initially bare tetragonal SrTiO3(001), SrO-ended, after adsorbing 2.5 HCl per nm², reaction HCl(g) → HCl(surface, split or whole), 1.21 nm² cell by rev-vdW-DF2//r²SCAN+rVV10 (remark: not checked against measurements) => mean energy change of the reaction on going from zero to this coverage -2.25 eV, interval-averaged reaction energy (coverage from 0.8/nm² to the current coverage) -2.14 eV